Calculated properties

- CdMnSeTe in Cm, uniaxial strain ∥ [100]: +1.5%, transverse dimensions constant: SevenNet-l3i5 (machine-learned potential) energy relative to the unstrained cell 1.224 meV/atom, uniaxial stress, positive in tension 0.837 GPa
- Ca6SnGeO2 in P4/mmm, +2.4% biaxial strain in the (001) plane, other dimensions held: DFT (LDA) energy relative to the unstrained cell 11.36 meV/atom, mean in-plane stress, positive in tension 3.466 GPa
- ordered MoS0.5Se1.5, free-standing 2D crystal, uniaxial strain of +3.2% parallel to the shortest primitive vector, no Poisson relaxation: GFN1-xTB (tight binding) energy relative to the unstrained cell 7.568 meV/atom, uniaxial stress, positive in tension 2.262 N/m
- YScIn2N4 in Cm, sheared by +3% between the [001] and [010] axes: DFT-PBEsol energy relative to the unstrained cell 3.760 meV/atom, shear stress 3.180 GPa
- In3GaP3Sb in Pmm2, +1.12% shear strain between [001] and [100]: DFT-PBEsol energy relative to the unstrained cell 0.398 meV/atom, shear stress 0.440 GPa
- ordered Hg0.5Zn0.5O in Cmmm, under uniaxial strain of +1.2% in the [100] direction: DFT-PBE energy relative to the unstrained cell 0.413 meV/atom, uniaxial stress, positive in tension 0.773 GPa
- spinel ZnCo2S4, uniaxial strain ∥ [001]: +3%, transverse dimensions constant: DFT-PBEsol energy relative to the unstrained cell 7.246 meV/atom, uniaxial stress, positive in tension 5.263 GPa
- NbVO4 in Cmmm, +2.25% (001) biaxial strain, out-of-plane dimension fixed: MACE-MPA-0 (machine-learned potential) (remark: not the ground state) energy relative to the unstrained cell 12.21 meV/atom, mean in-plane stress, positive in tension 7.110 GPa
- TiSO5 in Pnma, under uniaxial strain of +2% in the [010] direction: CHGNet 0.3.0 (machine-learned potential) energy relative to the unstrained cell 1.754 meV/atom, uniaxial stress, positive in tension 2.177 GPa
- ErNi2Si2 in I4/mmm, under biaxial strain of -1.5% in the (100) plane: DFT-PBEsol (remark: doubtful) energy relative to the unstrained cell 5.214 meV/atom
- β-Ge3N4 in P63/m, +3% biaxial strain in the (0001) plane: PET-OMAD-S (machine-learned potential) energy relative to the unstrained cell 26.73 meV/atom, mean in-plane stress, positive in tension 11.09 GPa
- stannite Cu2CdGeSe4 in I-42m, +0.75% biaxial strain in the (110) plane: DFT-PBEsol energy relative to the unstrained cell 0.817 meV/atom, mean in-plane stress, positive in tension 0.824 GPa
- Ga3AlP3As in Cm, +3% biaxial strain in the (010) plane, other dimensions held: MACE-MPA-0 (machine-learned potential) energy relative to the unstrained cell 22.21 meV/atom, mean in-plane stress, positive in tension 5.154 GPa
- η2-AlCu in C2/m, +2.4% uniaxial strain along [001]: PET-MAD-S 1.6 (machine-learned potential) energy relative to the unstrained cell 3.644 meV/atom, uniaxial stress, positive in tension 3.506 GPa
- ordered InSe0.5S0.5, free-standing 2D crystal, in-plane ε_xx = ε_yy = +1.2%: DFT-PBE energy relative to the unstrained cell 2.115 meV/atom, mean in-plane stress, positive in tension 0.775 N/m
- SnMoS4 in P-6m2, +2.4% biaxial strain in the (0001) plane, other dimensions held: r²SCAN+rVV10 energy relative to the unstrained cell 17.16 meV/atom, mean in-plane stress, positive in tension 5.469 GPa